First-principles data

crystal  system  method  remark  result
amorphous SiO2 with 4.1 OH per 100 Å² of surface  reaction O-[C3H9Si]* + Si2Cl6 → O-Si(SiCl3)Cl2* + [C3H9Si]Cl at a full inhibitor layer of (dimethylamino)trimethylsilane (bound by SiMe3(NMe2) + H* → SiC3H9* + C2H7N; 2.8 per nm²), A = 1.45 nm² per cell  HSE06-D3(BJ)//r²SCAN+rVV10  not checked against measurements; an unconfirmed saddle; one patch of a glass that a learned potential made; the slab has a lower form  apparent barrier (transition state vs. separated reactants) 1.58 eV; surface reaction barrier starting from the adsorbed state 2.22 eV
amorphous HfO2 with 6.7 OH per 100 Å² of surface  reaction O-H* + HfCl4 → O-HfCl3* + HCl at a full inhibitor layer of pyrrole (bound by pyrrole + OH* → C4H4N* + H2O; 3.3 per nm²), A = 1.19 nm² per cell  ωB97M-V//r²SCAN+rVV10  not checked against measurements; from a constrained structure, not a true saddle; one patch of a glass that a learned potential made; the true top may be higher  apparent barrier (transition state vs. separated reactants) -0.01 eV; surface reaction barrier starting from the adsorbed state 1.02 eV; ΔETS = ETS(with inhibitor) − ETS(without inhibitor), best site on each surface 1.59 eV
hydroxylated ZrO2(-111) in the monoclinic phase, with 4.5 bridging OH/nm²  reaction MoCl5 → MoCl4* + Cl* at a full inhibitor layer of (dimethylamino)trimethylsilane (bound by SiMe3(NMe2) + H* → SiC3H9* + C2H7N; 3.0 per nm²), less one molecule per cell,, A = 1.33 nm² per cell  r²SCAN+rVV10  not checked against measurements  apparent barrier (transition state vs. separated reactants) -1.48 eV; surface reaction barrier starting from the adsorbed state 0.47 eV; ΔETS = ETS(with inhibitor) − ETS(without inhibitor), best site on each surface 1.45 eV
clean Ru(0001)  reaction HfCl4 → HfCl3* + Cl* at a full inhibitor layer of acetic acid (bound by AcOH → C2H3O2* + ½ H2; 7.6 per nm²), A = 1.57 nm² per cell  r²SCAN+rVV10  not checked against measurements; the inhibitors move aside, over an unknown barrier  apparent barrier (transition state vs. separated reactants) 1.37 eV; surface reaction barrier starting from the adsorbed state 1.74 eV; ΔETS = ETS(with inhibitor) − ETS(without inhibitor), best site on each surface 4.18 eV; energy of the adsorbed products relative to the separated reactants 0.91 eV
clean Mo(110)  reaction Mo(CO)6 → Mo(CO)5* + CO* at a full inhibitor layer of isopropanol (bound by iPrOH → C3H7O* + ½ H2; 3.9 per nm²), less one molecule per cell,, A = 1.54 nm² per cell  rev-vdW-DF2//r²SCAN+rVV10  not checked against measurements; from a constrained structure, not a true saddle; the inhibitors move aside, over an unknown barrier  apparent barrier (transition state vs. separated reactants) -4.31 eV; ΔETS = ETS(with inhibitor) − ETS(without inhibitor), best site on each surface 0.31 eV
NH2/NH-terminated amorphous Si3N4 (4.3 NH2/nm², 4.3 NH/nm²)  reaction N-H* + HfI4 → N-HfI3* + HI, A = 1.16 nm² per cell  ωB97M-V//r²SCAN+rVV10  r2SCAN+rVV10 missed its lab check on barriers; its edge-sharing tetrahedra may be unusually reactive; one patch of a glass that a learned potential made; the slab has a lower form  apparent barrier (transition state vs. separated reactants) -1.53 eV
bare TiN(100)  reaction Ru(chd)(CO)3 → Ru(chd)(CO)2* + CO* (Ru(chd)(CO)3 = tricarbonyl(1,3-cyclohexadiene)ruthenium) at a full inhibitor layer of pyridine (bound by pyridine → C5H4N* + ½ H2; 4.5 per nm²), 1.78 nm² cell  optB88-vdW//r²SCAN+rVV10  not checked against measurements; a higher saddle may lie on the way; from a constrained structure, not a true saddle  apparent barrier (transition state vs. separated reactants) 1.50 eV; ΔETS = ETS(with inhibitor) − ETS(without inhibitor), best site on each surface 2.24 eV
silicon oxycarbide (amorphous, 9 at% C, 0 at% H, model formula Si42C10O64)  reaction Si-O + HCl → Si-Cl + H-O of one molecule with one Si-O bond, a single 1.65 Å bond, picked for its low TS energy, between the attacked Si (bound to 3 O, 1 C) and the leaving O (bound to 2 Si, bond angle 92°)  PBE0-D3(BJ) on r²SCAN+rVV10 geometries  barely checked against measurements; the glass is a bond-switching model; probably about 0.2 eV too low, to judge by coupled cluster on molecules; the highest of 2 saddles  saddle-point energy (isolated molecule + pristine glass taken as zero) 0.13 eV; activation energy Ea from the lowest-energy pre-reaction state at the bond 0.67 eV